{"compound": "rhenium at the Σ9 (114)[1-10] symmetric tilt grain boundary in bcc tungsten", "system": "W substitutional site, 2.1 Å off the boundary plane, 1 solute/0.85 nm²", "method": "r²SCAN", "remark": "this method missed its lab check", "solute binding energy relative to a substitutional site in bulk W, negative if bound [eV]": -0.28}
{"compound": "Cu at the coincidence interface of W(001) with TiN(001)", "system": "one solute atom per 0.80 nm², matched at 8:9 surface cells, rotated by 45°, TiN strained by -0.2% and -0.2%", "method": "RPBE", "remark": "not checked against measurements; an idealized interface, with no sites tried inside the TiN", "segregation energy at the preferred site with respect to the substitutional position in bulk W (negative = exothermic) [eV]": -2.13}